Computed values

Task: estimate the r2SCAN + spin-orbit coupling result for free holes in Na2Pd(SeO4)2 (P-1) (remark: The holes are so heavy that they may hop rather than move in bands, which the calculation assumes).
Answer: absolute Seebeck coefficient S(T = 600 K) at doping level N = 1e+18 cm⁻³ 808 uV/K, absolute Seebeck coefficient S(T = 600 K) at doping level N = 1e+19 cm⁻³ 609 uV/K, absolute Seebeck coefficient S(T = 600 K) at doping level N = 1e+20 cm⁻³ 410 uV/K and absolute Seebeck coefficient S(T = 600 K) at doping level N = 1e+21 cm⁻³ 206 uV/K

Task: estimate the r2SCAN + spin-orbit coupling result for holes in WMo3S8 (P-6m2) (remark: The undoped crystal's own electrons and holes change the coefficient by 10 μV/K or more up to 10¹⁸ per cm³ at 900 K, and the second set's often at heavier doping and lower temperature too. Those values hang on the gap, and on giving electrons and holes the same relaxation time. r2SCAN usually makes a gap too narrow).
Answer: absolute Seebeck coefficient S(T = 600 K) at doping level N = 1e+18 cm⁻³ 539 uV/K, absolute Seebeck coefficient S(T = 600 K) at doping level N = 1e+19 cm⁻³ 342 uV/K, absolute Seebeck coefficient S(T = 600 K) at doping level N = 1e+20 cm⁻³ 160 uV/K and absolute Seebeck coefficient S(T = 600 K) at doping level N = 1e+21 cm⁻³ 59 uV/K

Task: estimate the HSE06 + spin-orbit coupling result for holes in Li2SnS3 (C2/c).
Answer: absolute Seebeck coefficient S(T = 600 K) at doping level N = 1e+18 cm⁻³ 754 uV/K, absolute Seebeck coefficient S(T = 600 K) at doping level N = 1e+19 cm⁻³ 556 uV/K, absolute Seebeck coefficient S(T = 600 K) at doping level N = 1e+20 cm⁻³ 359 uV/K and absolute Seebeck coefficient S(T = 600 K) at doping level N = 1e+21 cm⁻³ 171 uV/K

Q: What does r2SCAN + spin-orbit coupling give for CB electrons in CsB9H14 (P-1)?
A: The absolute Seebeck coefficient S(T = 600 K) at doping level N = 1e+18 cm⁻³ is -731 uV/K, the absolute Seebeck coefficient S(T = 600 K) at doping level N = 1e+19 cm⁻³ is -533 uV/K, the absolute Seebeck coefficient S(T = 600 K) at doping level N = 1e+20 cm⁻³ is -334 uV/K and the absolute Seebeck coefficient S(T = 600 K) at doping level N = 1e+21 cm⁻³ is -134 uV/K.

Task: estimate the HSE06 + spin-orbit coupling result for CB electrons in NH4In(HPO3)2 (P6_3mc).
Answer: absolute Seebeck coefficient S(T = 600 K) at doping level N = 1e+18 cm⁻³ -560 uV/K, absolute Seebeck coefficient S(T = 600 K) at doping level N = 1e+19 cm⁻³ -363 uV/K, absolute Seebeck coefficient S(T = 600 K) at doping level N = 1e+20 cm⁻³ -182 uV/K and absolute Seebeck coefficient S(T = 600 K) at doping level N = 1e+21 cm⁻³ -49 uV/K

Task: estimate the r2SCAN + spin-orbit coupling result for free holes in Ba2InGaO5 (Imma).
Answer: absolute Seebeck coefficient S(T = 600 K) at doping level N = 1e+18 cm⁻³ 594 uV/K, absolute Seebeck coefficient S(T = 600 K) at doping level N = 1e+19 cm⁻³ 396 uV/K, absolute Seebeck coefficient S(T = 600 K) at doping level N = 1e+20 cm⁻³ 198 uV/K and absolute Seebeck coefficient S(T = 600 K) at doping level N = 1e+21 cm⁻³ 40 uV/K

Task: estimate the HSE06 + spin-orbit coupling result for CB electrons in Sn3S4 (R-3m).
Answer: absolute Seebeck coefficient S(T = 600 K) at doping level N = 1e+18 cm⁻³ 8 uV/K, absolute Seebeck coefficient S(T = 600 K) at doping level N = 1e+19 cm⁻³ 7 uV/K, absolute Seebeck coefficient S(T = 600 K) at doping level N = 1e+20 cm⁻³ 6 uV/K and absolute Seebeck coefficient S(T = 600 K) at doping level N = 1e+21 cm⁻³ -9 uV/K

Task: estimate the r2SCAN + spin-orbit coupling result for free holes in BaAg2GeSeS3 (P1) (remark: The undoped crystal's own electrons and holes change the coefficient by 10 μV/K or more up to 10¹⁸ per cm³ at 900 K, and the second set's often at heavier doping and lower temperature too. Those values hang on the gap, and on giving electrons and holes the same relaxation time. r2SCAN usually makes a gap too narrow. HSE06 gives these bands a gap of 1.46 eV).
Answer: absolute Seebeck coefficient S(T = 600 K) at doping level N = 1e+18 cm⁻³ 488 uV/K, absolute Seebeck coefficient S(T = 600 K) at doping level N = 1e+19 cm⁻³ 293 uV/K and absolute Seebeck coefficient S(T = 600 K) at doping level N = 1e+20 cm⁻³ 122 uV/K